NaSrGe2O6 (space group Fm-3m, No. 225) | r²SCAN+rVV10 | plasma energy along the a direction: 1.79 eV | b-axis plasma energy ħω_p: 1.79 eV | ω_p,c: 1.79 eV | maximum directional plasma frequency ω_p,max: 1.79 eV
SrY2Te8Se2 (space group P-4m2, No. 115) | r²SCAN | plasma energy along the a direction: 8.61 eV | b-axis plasma energy ħω_p: 8.61 eV | ω_p,c: 0.24 eV | r2SCAN Drude plasma frequency averaged in the layer plane: 8.61 eV
Ge5Te4I (space group R-3m, No. 166) | r²SCAN+rVV10 | plasma energy along the a direction: 3.38 eV | b-axis plasma energy ħω_p: 3.38 eV | ω_p,c: 4.53 eV | maximum directional plasma frequency ω_p,max: 4.53 eV
BiGeO4 (space group I4_1/a, No. 88) | r²SCAN+rVV10 | plasma energy along the a direction: 1.78 eV | b-axis plasma energy ħω_p: 1.78 eV | ω_p,c: 1.92 eV | maximum directional plasma frequency ω_p,max: 1.92 eV
hafnium trifluoride (space group Pm-3m, No. 221) | r²SCAN+rVV10 | plasma energy along the a direction: 3.38 eV | b-axis plasma energy ħω_p: 3.38 eV | ω_p,c: 3.38 eV | maximum directional plasma frequency ω_p,max: 3.38 eV
ScTiH4 (space group P4/mmm, No. 123) | r²SCAN+rVV10 | plasma energy along the a direction: 1.32 eV | b-axis plasma energy ħω_p: 1.32 eV | ω_p,c: 1.77 eV | maximum directional plasma frequency ω_p,max: 1.77 eV
Ca2NiS (space group Cmcm, No. 63) | r²SCAN | plasma energy along the a direction: 2.32 eV | b-axis plasma energy ħω_p: 0.35 eV | ω_p,c: 2.82 eV
KHf2Zr4As3Te6 (space group Cm, No. 8) | r²SCAN | plasma energy along the a direction: 3.81 eV | b-axis plasma energy ħω_p: 3.75 eV | ω_p,c: 0.73 eV | intermediate-to-minimum plasma frequency ratio: 12.5
Au3Sn2 (space group R-3m, No. 166) | r²SCAN+rVV10 | plasma energy along the a direction: 8.48 eV | b-axis plasma energy ħω_p: 8.48 eV | ω_p,c: 7.61 eV | maximum directional plasma frequency ω_p,max: 8.48 eV
KMoO2F (space group P3_121, No. 152) | r²SCAN+rVV10 | plasma energy along the a direction: 1.40 eV | b-axis plasma energy ħω_p: 1.40 eV | ω_p,c: 1.20 eV | maximum directional plasma frequency ω_p,max: 1.40 eV
HgTaS2 (space group R-3m, No. 166) | r²SCAN+rVV10 | plasma energy along the a direction: 4.69 eV | b-axis plasma energy ħω_p: 4.69 eV | ω_p,c: 2.14 eV | maximum directional plasma frequency ω_p,max: 4.69 eV
CsHf2Zr4Si3Te6 (space group C2/m, No. 12) | r²SCAN | plasma energy along the a direction: 3.62 eV | b-axis plasma energy ħω_p: 3.62 eV | ω_p,c: 0.16 eV | intermediate-to-minimum plasma frequency ratio: 12.1